{"formula": "cubic perovskite SrSiO3", "xc": "AFQMC", "cohesive energy E_c [eV per atom]": 5.990}